- strontium calcium tin telluride (SrCa2SnTe4) [P2/m]: r2SCAN+rVV10 theoretical a_V (lowest direct gap) -0.14 eV, B 41.2 GPa
- KFeHBP2O9 [P-1]: r2SCAN+U theoretical a_V (lowest direct gap) -2.16 eV, log-log slope of magnetic moment versus volume 0.01, B 64.4 GPa